DFT results

## Re substituted at the Zr position in non-crystalline ZrB2, mean over sites
r2SCAN results
remark: not checked against measurements; a learned potential made the glass; the electronic state varies in some hops; sites were chosen for an easy hop of the host's atom
vacancy-mediated migration barrier into an adjacent Zr vacancy: 2.38 eV
difference in vacancy-mediated diffusion activation energy from Zr self-diffusion, taken as barrier difference less vacancy binding energy: 0.97 eV